crystal; symmetry; case; functional; remark; result
YHg₂Ga₂; I4/mmm; -; LDA (VWN); -; density of states N(E) averaged over approximately E_F ± 0.2 eV 0.249 states/eV per atom
molybdenum(IV) telluride; C2/m; -; rVV10; -; "density of states N(E) averaged over approximately E_F ± 0.2 eV 0.350 states/eV per atom; G_H 16.36 GPa; Young's modulus (Voigt–Reuss–Hill average) 43.28 GPa; ν_H 0.323"
Mo₆SnPb; Pm-3; biaxial ε_∥ = +0.75%, (001) plane; r²SCAN; -; "density of states N(E) averaged over approximately E_F ± 0.2 eV 0.560 states/eV per atom; strain energy 2.332 meV per atom; average in-plane normal stress (+ tensile, − compressive) 3.144 GPa"
Nb5Pb; Cmmm; -; GGA-PBEsol; -; "density of states N(E) averaged over approximately E_F ± 0.2 eV 0.843 states/eV per atom; G_H 54.08 GPa; Young's modulus (Voigt–Reuss–Hill average) 146.7 GPa; ν_H 0.356; polycrystalline longitudinal sound velocity 4.886 km s⁻¹; polycrystalline transverse sound velocity 2.312 km s⁻¹"
Ca₂Ag₃Ga; R-3m; -; HSE; -; density of states N(E) averaged over approximately E_F ± 0.2 eV 0.470 states/eV per atom
TaAgCu; P4/nmm; ε_[100] = -1.5%, uniaxial; SCAN; -; density of states N(E) averaged over approximately E_F ± 0.2 eV 0.372 states/eV per atom
ZrPt6Ag; P4/mmm; -1.2% biaxial strain in the (001) plane; r²SCAN; -; "density of states N(E) averaged over approximately E_F ± 0.2 eV 0.795 states/eV per atom; strain energy 3.800 meV per atom; average in-plane normal stress (+ tensile, − compressive) -3.340 GPa"
FePt₂Ni; P4/mmm; +2.25% [110]/[001] shear strain; DFT-LDA; -; "density of states N(E) averaged over approximately E_F ± 0.2 eV 1.085 states/eV per atom; Fermi-surface average of v_F 2.840 10⁵ m/s; spin polarisation near the Fermi level -54.27 %; maximum atom-resolved spin moment 2.934 μ_B; strain energy 2.772 meV per atom; shearing stress (τ) 3.081 GPa"
CaNi₂Sb₂; I4/mmm; -; r²SCAN+SOC; -; density of states N(E) averaged over approximately E_F ± 0.2 eV 0.452 states/eV per atom
La₆In₂N; Fm-3m; -; HSE; -; density of states N(E) averaged over approximately E_F ± 0.2 eV 0.604 states/eV per atom
Be5Fe; F-43m; +3% uniaxial strain along [001]; WC; -; "density of states N(E) averaged over approximately E_F ± 0.2 eV 0.542 states/eV per atom; spin polarisation near the Fermi level -58.75 %; maximum atom-resolved spin moment 1.347 μ_B"
Cr3Fe; Cmcm; -0.8% biaxial strain in the (001) plane; r²SCAN; doubtful: the cells may be in different spin or electronic states, so their differences needn't come from the stated change; density of states N(E) averaged over approximately E_F ± 0.2 eV 0.865 states/eV per atom
CoRu₂Ni₂; I4mm; -; HSE12; -; "density of states N(E) averaged over approximately E_F ± 0.2 eV 0.291 states/eV per atom; spin polarisation near the Fermi level -11.91 %; maximum atom-resolved spin moment 2.147 μ_B"
Zr₅Ir₄Co; P4/mmm; -; GGA-PBEsol; -; "density of states N(E) averaged over approximately E_F ± 0.2 eV 0.864 states/eV per atom; spin polarisation near the Fermi level -3.63 %; maximum atom-resolved spin moment 0.544 μ_B"
Pb5Ge2Sn3; Imm2; +1% biaxial strain in the (010) plane; MS1; -; density of states N(E) averaged over approximately E_F ± 0.2 eV 0.218 states/eV per atom
IrCo₄Pt₂; R3m; -; BEEF-vdW; -; "density of states N(E) averaged over approximately E_F ± 0.2 eV 1.149 states/eV per atom; spin polarisation near the Fermi level -29.64 %; maximum atom-resolved spin moment 1.788 μ_B"
PrFeSiGe; Amm2; ε_[001] = -3%, uniaxial; GGA-PBEsol; -; "density of states N(E) averaged over approximately E_F ± 0.2 eV 1.737 states/eV per atom; spin polarisation near the Fermi level 70.23 %; maximum atom-resolved spin moment 1.956 μ_B; strain energy 7.702 meV per atom; σ_uniaxial (tensile > 0) -4.978 GPa"
Al₂F₃; C2/m; -; r²SCAN-L; -; density of states N(E) averaged over approximately E_F ± 0.2 eV 0.058 states/eV per atom
Ru₃MoN₂; P3m1; -; MS1; -; density of states N(E) averaged over approximately E_F ± 0.2 eV 0.680 states/eV per atom
Ba2PtPdSn4; Amm2; -; MS-B86bl; -; density of states N(E) averaged over approximately E_F ± 0.2 eV 0.366 states/eV per atom
HfMo5; Cmmm; on the lattice of TiMo5; GAM; -; density of states N(E) averaged over approximately E_F ± 0.2 eV 0.449 states/eV per atom
ZrPtSe3Te; Cm; at 1 GPa; r²SCAN+D3(BJ); -; density of states N(E) averaged over approximately E_F ± 0.2 eV 0.205 states/eV per atom
VSn2S6; C2/m; -; LDA (VWN); -; "density of states N(E) averaged over approximately E_F ± 0.2 eV 0.484 states/eV per atom; spin polarisation near the Fermi level 74.83 %; maximum atom-resolved spin moment 0.881 μ_B"
La₂CoPtC; P4/mmm; in the unit cell of La₂CoAuC; HSE; -; "density of states N(E) averaged over approximately E_F ± 0.2 eV 0.447 states/eV per atom; spin polarisation near the Fermi level -29.33 %; maximum atom-resolved spin moment 1.671 μ_B"
LaYFe₂CGe₂; Cm; +1% strain along the [100] axis, no transverse cell relaxation; GGA-PBEsol; -; "density of states N(E) averaged over approximately E_F ± 0.2 eV 0.539 states/eV per atom; strain energy 1.117 meV per atom; σ_uniaxial (tensile > 0) 2.320 GPa"
Nb₅Ag₂; I4/mmm; biaxial ε_∥ = -1.2%, (110) plane; r²SCAN; -; "density of states N(E) averaged over approximately E_F ± 0.2 eV 0.815 states/eV per atom; strain energy 4.055 meV per atom; average in-plane normal stress (+ tensile, − compressive) -2.940 GPa"
GaAlNSb; P3m1; -; LAK; -; "density of states N(E) averaged over approximately E_F ± 0.2 eV 0.240 states/eV per atom; Fermi-surface average of v_F 5.741 10⁵ m/s"
IrPb₂; C2/m; -; TM; -; density of states N(E) averaged over approximately E_F ± 0.2 eV 0.534 states/eV per atom
Sn₂GePb; P-6m2; -; TPSS; -; density of states N(E) averaged over approximately E_F ± 0.2 eV 0.172 states/eV per atom
SrHg₅Bi₄; P-3m1; -; revTPSS; -; density of states N(E) averaged over approximately E_F ± 0.2 eV 0.386 states/eV per atom
Tl₃GaAlSb₅; Imm2; +1.6% (010) biaxial strain, out-of-plane dimension fixed; r²SCAN; -; "density of states N(E) averaged over approximately E_F ± 0.2 eV 0.053 states/eV per atom; strain energy 5.071 meV per atom; average in-plane normal stress (+ tensile, − compressive) 1.459 GPa"
Fe₃Al₂Si; P-3m1; biaxial ε_∥ = +2%, (0001) plane; r²SCAN+SOC; doubtful; "density of states N(E) averaged over approximately E_F ± 0.2 eV 0.800 states/eV per atom; maximum atom-resolved spin moment 0.882 μ_B; magnitude of the largest atomic orbital magnetic moment 0.037 μ_B"